Calculated properties

Formula	Symmetry	System	Theory	Theoretical bandgap energy [eV]
rhombohedral ordered AlP0.5As0.5	R3m	-1.2% (0001) biaxial strain	HSE06@PBE	1.9
ZrSiC2	R3m	+2.25% uniaxial strain along [0001], other dimensions held	GLLB-SC	2.0